{"compound": "W interstitial within a freestanding 2H-WSe2 monolayer", "method": "r2SCAN+rVV10", "remark": "the same atoms are lower as another defect; not checked against measurements", "binding energy of the free neutral atom to the sheet (positive if bound) [eV]": 2.66}
{"compound": "H interstitial within a freestanding 2H-MoS2 monolayer", "method": "rev-vdW-DF2", "remark": "the same atoms are lower as another defect; not checked against measurements", "binding energy of the free neutral atom to the sheet (positive if bound) [eV]": 0.67}